isolated neutral Fe–Cd atom pair, lowest electronic state found, head-on collision, by centre-of-mass energy by scalar-relativistic CCSD(T) (remark: not checked against measurements; less sure, as one determinant describes the pair poorly) => distance of closest approach at 30 eV 1.390 Å
Cd adatom on pristine freestanding monolayer h-BN by rev-vdW-DF2 on r2SCAN+rVV10 geometries (remark: not checked against measurements) => E_b for penetration through the sheet, from the landing site 10.48 eV
a-In₂O₃, O atom (bonded to 3 In; 3.15 Å from the defect) at an O vacancy holding two H (charge 0; as two H on metals; the missing O was bonded to 4 In; nearest metals In at 1.8 Å, In at 2.4 Å, In at 2.5 Å, In at 3.1 Å and In at 3.7 Å) by LAK on r2SCAN geometries (remark: such values missed their lab check; a learned potential made the glass) => ¹⁷O quadrupole coupling C_Q (eQV_zz/h) 3.97 MHz
antipolar Pbca-ZrO₂ with 6.25% of the host cations replaced by scandium and 1.56% of the oxygen sites left vacant to compensate, clamped to the polar phase's (001) plane at -3% biaxial strain, in its own lowest orientation, one quasi-random Zr30Sc2O63 cell by DFT-PBEsol (remark: not checked against measurements) => total energy relative to the ferroelectric orthorhombic (Pca2_1) film -77.2 meV per formula unit
Al₂SiO₅ (amorphous), reaction Si-O + H2O → Si-OH + H-O of one molecule with one Si-O bond, at one 1.57 Å bond picked for a low transition state, with the attacked Si bonded to 4 O, and the leaving O to 1 Si and 1 Al at an angle of 147° to the bond by r2SCAN+rVV10 (remark: a learned potential made the glass; other bonds change too) => ZPE correction to the energy of the reactant complex (relative to the isolated molecule and pristine glass) 0.13 eV
antipolar Pbca-HfO₂ with 9.38% of the host cations replaced by barium and 4.69% of the oxygen sites left vacant to compensate, stress-free, one quasi-random Hf29Ba3O61 cell by DFT-PBEsol (remark: not checked against measurements) => shortest pseudocubic lattice parameter 5.036 Å, length of the middle pseudocubic axis 5.141 Å, max(a_pc, b_pc, c_pc) 5.269 Å
hexagonal niobium disilicide (No. 180), random vacancies on the Nb sublattice, 12.2 per 100 lattice sites, or 37% of the Nb sites by r2SCAN on PBEsol geometries => approximate Nb share of the projected DOS at the Fermi level 66 %, approximate Si share of the projected DOS at the Fermi level 34 %
(010)-oriented monoclinic HfO₂ between two (001)-oriented TiN electrodes, model's 39 O atoms bonded to four Hf in the monoclinic HfO2(010) in a stack by PBEsol on r2SCAN geometries (remark: atoms' shifts narrowly missed their lab check; one small model of the interface; the stack has a lower, rebuilt form; the shift's zero is unsure by a few tenths of an eV) => site-averaged O 1s core-level binding-energy shift (initial-state approximation, referenced to the mean for monoclinic HfO₂(010) sites 3 to 5.5 Å from the metal) 0.49 eV, minimum initial-state O 1s core-level shift relative to the mean line position 3 to 5.5 Å from the metal in monoclinic HfO₂(010) 0.11 eV, highest O 1s binding-energy shift in the initial-state approximation, referenced to the average 3–5.5 Å from the metal in monoclinic HfO₂(010) 1.16 eV
reaction Mo((CH3)3CN)2Cl2* → Mo(CH3C(CH2)(CH3)N)((CH3)3CN)Cl2* + H* on Mo(110) by harmonic transition-state theory on r2SCAN+rVV10//rev-vdW-DF2 (remark: the same calculation in rev-vdW-DF2 missed its lab check on barriers; it probably has a faster way to split) => log10(k_1/s⁻¹), forward step, T = 200 °C 6.7, log10(k_1/s⁻¹), forward step, T = 300 °C 7.8, log10(k_1/s⁻¹), forward step, T = 400 °C 8.5, lg(k_rev/s⁻¹) at 300 °C, site-normalised, unit coverages -0.4, log10 of the reactive sticking coefficient at 300 °C 0.0
tetragonal tantalum phosphide (No. 109), unsupported 1.14-nm-thick nanosheet with (001) faces, made, 8 atomic layers, unlike faces with the top one Ta-terminated by DFT-r2SCAN (remark: not checked against measurements; magnetic here, unlike the bulk, perhaps spuriously) => energy per atom relative to the bulk crystal at 0 K 0.446 eV per atom, (E − E_bulk)/A at 0 K (A the nominal surface area) 2.59 J/m2
cubic gallium(III) phosphide (No. 216), Bi solute atom at an P lattice site, coherent TB on (111),, a rotation twin, charge 0 by r2SCAN (VASP) => relaxation volume Ω_rel in the bulk-like region distant from the fault 17.5 Å3
cubic titanium mononitride (No. 225), Co-for-Ti substitution (Co_Ti), rich limits set by the pure elements or spontaneous vacancies, ignoring other compounds by optB86b-vdW on r2SCAN geometries (remark: not checked against measurements) => heat of solution of bulk cobalt at the Ti-rich limit 3.32 eV, heat of solution of bulk cobalt at the N-rich limit 0.81 eV